{"compound": "wurtzite BAs", "space_group": "P63mc", "system": "+2.4% biaxial strain in the (0001) plane, other dimensions held", "method": "GGA-PBEsol", "lowest optical phonon frequency at Γ (imaginary shown as negative) [cm⁻¹]": 129.2, "average high-frequency dielectric constant": 9.894}
{"compound": "Pb2Se3Sn", "space_group": "P-3m1", "system": "at 4 GPa", "method": "GGA-PBE", "lowest optical phonon frequency at Γ (imaginary shown as negative) [cm⁻¹]": 52.51}
{"compound": "HgMgSe2", "space_group": "P3m1", "method": "PET-MAD-S 1.6 (machine-learned potential)", "lowest optical phonon frequency at Γ (imaginary shown as negative) [cm⁻¹]": 40.66}
{"compound": "tetragonal PbTiO3", "space_group": "P4mm", "system": "-3.6% biaxial strain in the (001) plane", "method": "GGA-PBEsol", "lowest optical phonon frequency at Γ (imaginary shown as negative) [cm⁻¹]": 102.2, "average high-frequency dielectric constant": 6.539, "directionally averaged long-wavelength refractive index": 2.557, "linear birefringence (e-ray index minus o-ray index)": -0.067, "observed": "unstrained PbTiO3 (P4mm): electronic permittivity 6.25, refractive index 2.668 (ceramic, at 633 nm)"}
{"compound": "hexagonal zinc telluride", "space_group": "P63mc", "system": "-1.5% biaxial strain in the (0001) plane", "method": "GGA-PBEsol", "lowest optical phonon frequency at Γ (imaginary shown as negative) [cm⁻¹]": 39.42}
{"compound": "O2SeZn3", "space_group": "Imm2", "method": "MACE-MPA-0 (machine-learned potential)", "lowest optical phonon frequency at Γ (imaginary shown as negative) [cm⁻¹]": 83.22}
{"compound": "FeLaSi", "space_group": "P4/nmm", "system": "+0.5% uniaxial strain along [110]", "method": "GGA-PBEsol", "lowest optical phonon frequency at Γ (imaginary shown as negative) [cm⁻¹]": 96.85}
{"compound": "INaPb2S6", "space_group": "Fm-3m", "method": "SevenNet-0 (machine-learned potential)", "lowest optical phonon frequency at Γ (imaginary shown as negative) [cm⁻¹]": -155.9}
{"compound": "LiMg7", "space_group": "P-6m2", "system": "+1% biaxial strain in the (0001) plane", "method": "MEAM (force field)", "lowest optical phonon frequency at Γ (imaginary shown as negative) [cm⁻¹]": 105.6}
{"compound": "HfSi8TiZr2", "space_group": "Amm2", "method": "PET-OMAD-S (machine-learned potential)", "lowest optical phonon frequency at Γ (imaginary shown as negative) [cm⁻¹]": 140.2}
{"compound": "CdS4Sc2", "space_group": "I-4", "method": "GGA-PBE", "lowest optical phonon frequency at Γ (imaginary shown as negative) [cm⁻¹]": 68.29, "average high-frequency dielectric constant": 5.145, "directionally averaged long-wavelength refractive index": 2.268, "linear birefringence (e-ray index minus o-ray index)": 0.021}
{"compound": "CuPb2Se6W", "space_group": "I4/m", "method": "PET-MAD-S 1.6 (machine-learned potential)", "lowest optical phonon frequency at Γ (imaginary shown as negative) [cm⁻¹]": -77.56}
{"compound": "Mg3As2", "space_group": "Pn-3m", "method": "PET-OMat-S+D3(BJ) (machine-learned potential)", "lowest optical phonon frequency at Γ (imaginary shown as negative) [cm⁻¹]": -61.46}
{"compound": "Al5InP6", "space_group": "P31m", "method": "GGA-PBEsol", "lowest optical phonon frequency at Γ (imaginary shown as negative) [cm⁻¹]": 81.97, "average high-frequency dielectric constant": 8.755, "directionally averaged long-wavelength refractive index": 2.959, "linear birefringence (e-ray index minus o-ray index)": 0.058}
{"compound": "K4P2Zn", "space_group": "R-3m", "system": "+4.5% biaxial strain in the (0001) plane", "method": "GGA-PBEsol", "lowest optical phonon frequency at Γ (imaginary shown as negative) [cm⁻¹]": 44.05}
{"compound": "AgLaO2", "space_group": "P63/mmc", "method": "BLYP", "lowest optical phonon frequency at Γ (imaginary shown as negative) [cm⁻¹]": 29.61, "average high-frequency dielectric constant": 4.512, "directionally averaged long-wavelength refractive index": 2.124, "linear birefringence (e-ray index minus o-ray index)": 0.002}
{"compound": "CdHgS2", "space_group": "Pmn21", "method": "PBEsol+D3", "lowest optical phonon frequency at Γ (imaginary shown as negative) [cm⁻¹]": 17.01}
{"compound": "HgMgSeTe", "space_group": "P3m1", "method": "PET-MAD-S 1.6 (machine-learned potential)", "lowest optical phonon frequency at Γ (imaginary shown as negative) [cm⁻¹]": 26.01}
{"compound": "In2NP", "space_group": "P3m1", "method": "CHGNet 0.3.0 (machine-learned potential)", "lowest optical phonon frequency at Γ (imaginary shown as negative) [cm⁻¹]": 30.21}
{"compound": "HfO6PbSr2", "space_group": "Pmm2", "method": "MACE-MPA-0 (machine-learned potential)", "lowest optical phonon frequency at Γ (imaginary shown as negative) [cm⁻¹]": -46.37}
{"compound": "GeHfO6Zn2", "space_group": "R3", "method": "MACE-MPA-0+D3(BJ) (machine-learned potential)", "lowest optical phonon frequency at Γ (imaginary shown as negative) [cm⁻¹]": 113.8}
{"compound": "La2O6ScTi", "space_group": "P4/mmm", "method": "MACE-MPA-0 (machine-learned potential)", "lowest optical phonon frequency at Γ (imaginary shown as negative) [cm⁻¹]": -113.9}
{"compound": "BrC2Sc3", "space_group": "P-3m1", "method": "GGA-PBEsol", "lowest optical phonon frequency at Γ (imaginary shown as negative) [cm⁻¹]": 82.11}
{"compound": "CuInSe2", "space_group": "P-4m2", "system": "+2% biaxial strain in the (001) plane", "method": "PBEsol+D3", "lowest optical phonon frequency at Γ (imaginary shown as negative) [cm⁻¹]": 49.15}
{"compound": "O9TeW2", "space_group": "P-3m1", "method": "PET-OMAD-S (machine-learned potential)", "lowest optical phonon frequency at Γ (imaginary shown as negative) [cm⁻¹]": -30.93}
{"compound": "hcp Co", "space_group": "P63/mmc", "method": "GGA-PBE", "lowest optical phonon frequency at Γ (imaginary shown as negative) [cm⁻¹]": 147.3}
{"compound": "ReSTe", "space_group": "P63mc", "method": "PBE+D3(BJ)", "lowest optical phonon frequency at Γ (imaginary shown as negative) [cm⁻¹]": 24.14}
{"compound": "GeHfO4", "space_group": "Cmmm", "system": "-0.8% uniaxial strain along [001]", "method": "GGA-PBE", "lowest optical phonon frequency at Γ (imaginary shown as negative) [cm⁻¹]": 133.5}
{"compound": "S2SeTi3", "space_group": "P-6m2", "method": "PET-OMat-S (machine-learned potential)", "lowest optical phonon frequency at Γ (imaginary shown as negative) [cm⁻¹]": 150.2}
{"compound": "C4Ge2HfSi5", "space_group": "Pmm2", "method": "GFN1-xTB (tight binding)", "lowest optical phonon frequency at Γ (imaginary shown as negative) [cm⁻¹]": 56.35}
{"compound": "titanium aluminide (TiAl)", "space_group": "P-6m2", "system": "-0.8% biaxial strain in the (11-20) plane", "method": "PET-OMat-S (machine-learned potential)", "lowest optical phonon frequency at Γ (imaginary shown as negative) [cm⁻¹]": 147.3}
{"compound": "CoHf4Ir3Sb4", "space_group": "P-43m", "method": "MACE-MPA-0 (machine-learned potential)", "lowest optical phonon frequency at Γ (imaginary shown as negative) [cm⁻¹]": 81.63}